| crystal | system | method | remark | quadrupole coupling C_Q of ⁷¹Ga [MHz] | field-gradient asymmetry η |
|---|---|---|---|---|---|
| InGaZnO4 (amorphous, quench rate = 270 K/ps) | Ga atom (neighbours O at 1.86, 1.91, 1.96 and 2.01 Å; H at 1.71 Å; nearest metal Ga at 3.01 Å; 1.71 Å from the defect) at an O vacancy holding one H (charge +1; as H on metal; the missing O was bonded to 2 In and 2 Ga; nearest metals Ga at 1.8 Å, In at 2.1 Å, Ga at 2.3 Å, In at 2.5 Å and In at 3.6 Å) | r2SCAN | such values missed their lab check; a learned potential made the glass | 14.8 | 0.73 |